Simulation summary

Task: estimate the HSE result for S in place of Si at the interface of C49-TiSi2(021) on Si(110) (1.19×10¹⁴ per cm²) (remark: another sort of site lies lower; an idealized interface; the same calculation in r2SCAN failed its lab check).
Answer: n-type SBH modulation by the interfacial dopant, relative to the undoped contact -0.01 eV

Task: estimate the r²SCAN result for H in an interstitial site at the interface of a TiN(001) film with an InP(001) substrate (1.43×10¹⁴/cm²) (remark: the Fermi level reaches a band edge; an idealized interface; this method failed its lab check on Si and Ge).
Answer: n-type SBH modulation by the interfacial dopant, relative to the undoped contact 0.35 eV

Q: What does HSE give for La_Ti at the C54-TiSi₂(010)/Si(001) interface (1.35×10¹⁴/cm²) (remark: a lone dopant may differ; an idealized interface; the same calculation in r2SCAN failed its lab check)?
A: The n-type SBH modulation by the interfacial dopant, relative to the undoped contact is -0.03 eV.

Task: estimate the HSE result for Be in place of Ga or In at the interface of TiN(001) on In0.5Ga0.5As(001) (1.44×10¹⁴ per cm²) (remark: the Fermi level reaches a band edge; includes band bending; a coarse k-mesh; an idealized interface; the same calculation in r2SCAN failed its lab check on Si and Ge).
Answer: n-type SBH modulation by the interfacial dopant, relative to the undoped contact 0.98 eV

Q: What does r²SCAN give for Mg-for-Ga substitution at the NiAl/GaAs interface, NiAl(001) ∥ GaAs(001) (0.78×10¹⁴/cm²) (remark: an idealized interface; this method failed its lab check on Si and Ge)?
A: The n-type SBH modulation by the interfacial dopant, relative to the undoped contact is 0.11 eV.

Q: What does r²SCAN give for Pt in place of Ni at the interface of NiGe(001) on Ge(001) (1.03×10¹⁴ per cm²) (remark: the Fermi level reaches a band edge; an idealized interface; this method failed its lab check)?
A: The n-type SBH modulation by the interfacial dopant, relative to the undoped contact is 0.00 eV.

Task: estimate the HSE result for H_i at the PtSi(110)/Si₀.₅Ge₀.₅(111) interface (1.25×10¹⁴/cm²) (remark: another sort of site lies lower; the Fermi level reaches a band edge; an idealized interface; the same calculation in r2SCAN failed its lab check).
Answer: n-type SBH modulation by the interfacial dopant, relative to the undoped contact 0.00 eV

Q: What does HSE give for C-for-N substitution at the ZrB₂/GaN interface, ZrB₂(0001) ∥ GaN(0001) (2.85×10¹⁴/cm²) (remark: a lone dopant may differ; an idealized interface; the same calculation in r2SCAN failed its lab check on Si and Ge)?
A: The n-type SBH modulation by the interfacial dopant, relative to the undoped contact is 0.07 eV.

Q: What does HSE give for Se in place of Si at the interface of MoSi2(001) on Si(110) (1.59×10¹⁴ per cm²) (remark: an idealized interface; the same calculation in r2SCAN failed its lab check)?
A: The n-type SBH modulation by the interfacial dopant, relative to the undoped contact is -0.12 eV.

Task: estimate the r²SCAN result for C in place of Si at the interface of Ti5Si3(0001) on Si(111) (1.95×10¹⁴ per cm²) (remark: another sort of site lies lower; a lone dopant may differ; an idealized interface; this method failed its lab check).
Answer: n-type SBH modulation by the interfacial dopant, relative to the undoped contact -0.07 eV

Q: What does HSE give for In in place of Si at the interface of TiN(001) on Si(001) (1.35×10¹⁴ per cm²) (remark: a coarse k-mesh; an idealized interface; the same calculation in r2SCAN failed its lab check)?
A: The n-type SBH modulation by the interfacial dopant, relative to the undoped contact is 0.13 eV.

Task: estimate the r²SCAN result for H as an interstitial at the interface of NiSi(001) on Si(001) (1.12×10¹⁴ per cm²) (remark: an idealized interface; this method failed its lab check).
Answer: n-type SBH modulation by the interfacial dopant, relative to the undoped contact -0.01 eV

Task: estimate the HSE result for ScSi(010)/Si(001) interface with Al substituted for Si (1.69×10¹⁴/cm²) (remark: a nearly equal site gives another shift; the Fermi level reaches a band edge; a lone dopant may differ; an idealized interface; the same calculation in r2SCAN failed its lab check).
Answer: n-type SBH modulation by the interfacial dopant, relative to the undoped contact 0.11 eV

Q: What does r²SCAN give for NiGe(101)/Ge(111) interface with C substituted for Ge (1.79×10¹⁴/cm²) (remark: another sort of site lies lower; the Fermi level reaches a band edge; a lone dopant may differ; an idealized interface; this method failed its lab check)?
A: The n-type SBH modulation by the interfacial dopant, relative to the undoped contact is 0.10 eV.

Task: estimate the HSE result for Be substituting for Ga at the HfN(111)/GaN(0001) interface (2.85×10¹⁴/cm²) (remark: another sort of site lies lower; a lone dopant may differ; an idealized interface; the same calculation in r2SCAN failed its lab check on Si and Ge).
Answer: n-type SBH modulation by the interfacial dopant, relative to the undoped contact 1.01 eV

Task: estimate the r²SCAN result for Ga in place of Si at the interface of CoSi2(111) on Si(111), type B (0.65×10¹⁴ per cm²) (remark: an idealized interface; this method failed its lab check).
Answer: n-type SBH modulation by the interfacial dopant, relative to the undoped contact 0.02 eV